Simulation summary

| Formula | System | Theory | Shortest bond length Ga-N [Å] | Longest bond length Ga-N [Å] | Bond length Ga-O (to the adsorbate) [Å] |
|---|---|---|---|---|---|
| bare GaN(10-10) | surface Ga atom (bonded to 3 N, and to O of the adsorbate; level with the adsorbate-free surface's top heavy atom) beside intact adsorbed N2O, coverage 1.01 per nm² | r2SCAN+rVV10 | 1.92 | 1.94 | 1.87 |